Simulation summary

## BaZrO3 (space group Pm-3m), cubic perovskite structure, in tension along [100], other stresses relaxed
DFT (r2SCAN) results
remark: past the first instability in r2SCAN
separation of the zirconium–oxygen neighbours most extended by the load at 5% applied tensile strain: 2.208 Å
separation of the zirconium–oxygen neighbours most extended by the load at 7.5% applied tensile strain: 2.260 Å
separation of the zirconium–oxygen neighbours most extended by the load at 10% applied tensile strain: 2.313 Å
separation of the zirconium–oxygen neighbours most extended by the load at 12.5% applied tensile strain: 2.366 Å
separation of the zirconium–oxygen neighbours most extended by the load at 15% applied tensile strain: 2.418 Å
separation of the zirconium–oxygen neighbours most extended by the load at 17.5% applied tensile strain: 2.471 Å